Simulation summary

formula  space group  case  functional  remark  result
ordered WSe$_{1.5}$Te$_{0.5}$  P$\bar{6}$m2, hexagonal  neutral W-site vacancy (V$_{W}$) (site 1 of 3), 36-atom host supercell  rVV10  doubtful  net spin magnetic moment per cell 0.257 Bohr magnetons; maximum atom-resolved spin moment 0.057 Bohr magnetons
BeLa$_3$CrS$_7$  P6$_3$, hexagonal  neutral S-site vacancy (V$_{S}$) (site 3 of 3), 24-atom host supercell  r2SCAN+rVV10  not the ground state  net spin magnetic moment per cell 8 Bohr magnetons; maximum atom-resolved spin moment 3.520 Bohr magnetons
copper sulfate (CuSO$_4$)  -  N substituting for O (N$_{O}$) (1-fold site) in a sheet, 1-in-16 replacement  r2SCAN+D3(BJ)-ATM  not the ground state  net spin magnetic moment per cell 3 Bohr magnetons; maximum atom-resolved spin moment 0.633 Bohr magnetons
Mn2CoAl  F-43m  Ag substituting for Mn (next to 4 Al and 4 Mn), 6.25% Ag  r2SCAN+rVV10  -  net spin magnetic moment per cell 61.99 Bohr magnetons; maximum atom-resolved spin moment 3.683 Bohr magnetons
Mg3CdZn3O7  R3m  neutral Zn vacancy (site 3 of 3), 42-atom cell  GGA-PBEsol  doubtful: the moment doesn't fit the electron count, so bands are partly filled on this k-mesh  net spin magnetic moment per cell 1.75 Bohr magnetons; maximum atom-resolved spin moment 0.324 Bohr magnetons
Ba$_3$AlN$_3$  P6$_3$/m, hexagonal  neutral Ba-site vacancy (V$_{Ba}$), 42-atom host supercell  DD-r2SCANH  doubtful  net spin magnetic moment per cell 2 Bohr magnetons
CsNa$_2$CuO$_2$  I4/mmm, tetragonal  neutral Cs-site vacancy (V$_{Cs}$), 30-atom host supercell  LDA  -  net spin magnetic moment per cell 1 Bohr magnetons; maximum atom-resolved spin moment 0.077 Bohr magnetons
ScNiF5  C2/c  neutral F interstitial, 28-atom cell  r2SCAN+rVV10  not the ground state  net spin magnetic moment per cell 9 Bohr magnetons; maximum atom-resolved spin moment 2.000 Bohr magnetons
Rb$_4$In$_2$S$_5$  P$\bar{1}$, triclinic  N substituting for S (N$_{S}$) (site 3 of 5), 10% N doping  mTASK  -  net spin magnetic moment per cell 1 Bohr magnetons; maximum atom-resolved spin moment 0.714 Bohr magnetons
Zr$_6$CI$_{12}$  R$\bar{3}$, rhombohedral  neutral interstitial H (H$_{i}$), 38-atom host supercell  r2SCAN+rVV10  -  net spin magnetic moment per cell 1 Bohr magnetons; maximum atom-resolved spin moment 0.094 Bohr magnetons
Ba3CaRu2O9  P63/mmc  neutral Ca interstitial, 30-atom cell  r2SCAN+D3(BJ)-ATM  not the ground state; doubtful: a missing or small moment may come from starting with too little spin, or none  net spin magnetic moment per cell 6 Bohr magnetons; maximum atom-resolved spin moment 1.216 Bohr magnetons
zinc tungstate (ZnWO$_4$)  P2/c, monoclinic  Mn substituting for W (Mn$_{W}$), 1-in-4 replacement  r²SCAN  -  net spin magnetic moment per cell 1 Bohr magnetons; maximum atom-resolved spin moment 1.168 Bohr magnetons